Calculated properties

Q: What does r2SCAN give for a (110)-oriented surface of Al8 Cs1 La1 Mg8 N16 Sr2 [I4/m, tetragonal] (remark: may be polar)?
A: The surface energy is 1.58 J/m².